Simulation summary

With r2SCAN+rVV10, we obtain for the 180° DW on (11-20) in wurtzite-type Al0.667Lu0.333N (armchair IDB, one random alloy configuration, 240 sites) an average aluminum bond length within a domain of 1.924 Å, an average lutetium bond length within a domain of 2.176 Å, an average aluminum bond length at the domain wall of 1.918 Å and an average lutetium bond length at the domain wall of 2.202 Å.